{"formula": "tetragonal Ru8Ir", "sg": "I4/mmm, tetragonal", "xc": "HSEsol", "D(E) averaged from about 0.2 eV below to about 0.2 eV above EF [states/eV per atom]": 0.783}
{"formula": "tetragonal WAsBi", "sg": "I4/mmm, tetragonal", "case": "on the lattice of WSbBi", "xc": "DFT-r2SCAN", "D(E) averaged from about 0.2 eV below to about 0.2 eV above EF [states/eV per atom]": 0.664}
{"formula": "orthorhombic Sn2PdSr", "sg": "Cmcm, orthorhombic", "xc": "DFT-HSE06", "D(E) averaged from about 0.2 eV below to about 0.2 eV above EF [states/eV per atom]": 0.341, "G_Hill [GPa]": 26.18, "polycrystalline Young's modulus (Hill) [GPa]": 68.59, "νH": 0.310, "polycrystalline longitudinal sound velocity [km/s]": 3.724, "transverse sound velocity vt of the polycrystalline aggregate [km/s]": 1.955}
{"formula": "CrAs2", "sg": "C2/m", "xc": "DFT-HSE06", "D(E) averaged from about 0.2 eV below to about 0.2 eV above EF [states/eV per atom]": 0.145}
{"formula": "orthorhombic MoB", "case": "+1% biaxial strain in the (100) plane, other dimensions held", "xc": "rSCAN", "D(E) averaged from about 0.2 eV below to about 0.2 eV above EF [states/eV per atom]": 0.443, "⟨vF⟩ [10⁵ m/s]": 5.803}
{"formula": "monoclinic Mo2Sr2CP2", "sg": "C2/m, monoclinic", "xc": "rev-vdW-DF2", "D(E) averaged from about 0.2 eV below to about 0.2 eV above EF [states/eV per atom]": 0.680}
{"formula": "Mn2Al2Si", "sg": "P-3m1", "xc": "r²SCAN+SOC", "D(E) averaged from about 0.2 eV below to about 0.2 eV above EF [states/eV per atom]": 0.540, "largest single-site spin moment (m_max) [μ_B]": 2.551, "maximum magnitude of the site-projected orbital moment [μ_B]": 0.022}
{"formula": "Fe7Sn", "sg": "I4/mmm", "xc": "DFT (LDA)", "D(E) averaged from about 0.2 eV below to about 0.2 eV above EF [states/eV per atom]": 1.070, "spin polarisation near the Fermi level [%]": 8.86, "largest single-site spin moment (m_max) [μ_B]": 2.431, "magneto-crystalline anisotropy energy per atom (positive values indicate an easy axis) [meV/atom]": -0.022, "magnetocrystalline anisotropy energy per unit volume (positive values favor an easy axis) [MJ/m³]": -0.311, "orbital moment m_orb of the most strongly magnetic element [μ_B]": 0.051}
{"formula": "orthorhombic Ni5Co", "sg": "Cmmm, orthorhombic", "xc": "DFT-PBEsol", "D(E) averaged from about 0.2 eV below to about 0.2 eV above EF [states/eV per atom]": 1.374, "spin polarisation near the Fermi level [%]": -77.58, "largest single-site spin moment (m_max) [μ_B]": 1.713}
{"formula": "NiCo6Ag", "sg": "P4/mmm", "case": "at 6 GPa", "xc": "DFT-r2SCAN", "D(E) averaged from about 0.2 eV below to about 0.2 eV above EF [states/eV per atom]": 0.739, "spin polarisation near the Fermi level [%]": -66.58, "largest single-site spin moment (m_max) [μ_B]": 2.004}
{"formula": "hexagonal AsS2", "sg": "P63/mmc, hexagonal", "xc": "DFT (LDA)", "D(E) averaged from about 0.2 eV below to about 0.2 eV above EF [states/eV per atom]": 0.486, "total-energy difference E − E_C2/m [meV/atom]": 305.4}
{"formula": "CaAuMg3", "sg": "I4mm", "xc": "HSE12+SOC", "D(E) averaged from about 0.2 eV below to about 0.2 eV above EF [states/eV per atom]": 0.446}
{"formula": "hexagonal Ag3Au2Y3", "sg": "P-62m, hexagonal", "case": "+1% uniaxial strain along [11-20]", "xc": "DFT-r2SCAN", "D(E) averaged from about 0.2 eV below to about 0.2 eV above EF [states/eV per atom]": 0.551, "total energy per atom referenced to zero strain [meV/atom]": 0.539, "σ (uniaxial, tension positive) [GPa]": 0.800}
{"formula": "hexagonal AlZn2Y", "sg": "P63/mmc, hexagonal", "case": "on the lattice of YPd2Al", "xc": "MS-PBEl", "D(E) averaged from about 0.2 eV below to about 0.2 eV above EF [states/eV per atom]": 0.218}
{"formula": "orthorhombic ordered YP0.2As0.8", "sg": "Immm, orthorhombic", "xc": "AM05", "D(E) averaged from about 0.2 eV below to about 0.2 eV above EF [states/eV per atom]": 0.112}
{"formula": "orthorhombic ordered Sn0.5Ge2.5Pb", "sg": "Pmm2, orthorhombic", "case": "-2.25% uniaxial strain along [001]", "xc": "DFT-PBEsol", "D(E) averaged from about 0.2 eV below to about 0.2 eV above EF [states/eV per atom]": 0.141, "total energy per atom referenced to zero strain [meV/atom]": 2.135, "σ (uniaxial, tension positive) [GPa]": -0.958}
{"formula": "tetragonal MnMoCaP2", "sg": "I-4m2, tetragonal", "xc": "MS-PBEl", "D(E) averaged from about 0.2 eV below to about 0.2 eV above EF [states/eV per atom]": 0.541, "spin polarisation near the Fermi level [%]": -8.54, "largest single-site spin moment (m_max) [μ_B]": 2.718}
{"formula": "orthorhombic Co3Mo2Si4", "sg": "Imm2, orthorhombic", "xc": "LAK", "D(E) averaged from about 0.2 eV below to about 0.2 eV above EF [states/eV per atom]": 0.736}
{"formula": "Ca3RhCu", "sg": "P21/m", "case": "+1.6% biaxial strain in the (100) plane, other dimensions held", "xc": "AM05", "remark": "doubtful", "D(E) averaged from about 0.2 eV below to about 0.2 eV above EF [states/eV per atom]": 0.365}
{"formula": "simple cubic Bi", "sg": "Pm-3m", "xc": "rSCAN", "D(E) averaged from about 0.2 eV below to about 0.2 eV above EF [states/eV per atom]": 0.526, "⟨vF⟩ [10⁵ m/s]": 17.68}
{"formula": "monoclinic MoVHf4N4", "sg": "Cm, monoclinic", "xc": "DFT-PBEsol", "D(E) averaged from about 0.2 eV below to about 0.2 eV above EF [states/eV per atom]": 0.405}
{"formula": "orthorhombic ordered MgBeS1.5Te0.5", "sg": "Pmmm, orthorhombic", "xc": "r²SCAN+rVV10", "D(E) averaged from about 0.2 eV below to about 0.2 eV above EF [states/eV per atom]": 0.087}
{"formula": "tetragonal TaBAsO", "sg": "P4/nmm, tetragonal", "case": "on the lattice of VBAsO", "xc": "DFT-r2SCAN", "D(E) averaged from about 0.2 eV below to about 0.2 eV above EF [states/eV per atom]": 0.632}
{"formula": "cubic SnInAg", "sg": "F-43m, cubic", "case": "on the lattice of CuInSn", "xc": "DFT-r2SCAN", "D(E) averaged from about 0.2 eV below to about 0.2 eV above EF [states/eV per atom]": 0.305, "⟨vF⟩ [10⁵ m/s]": 12.43, "G_Hill [GPa]": 17.84, "polycrystalline Young's modulus (Hill) [GPa]": 51.09, "C11 [GPa]": 146.1, "C12 [GPa]": 113.8}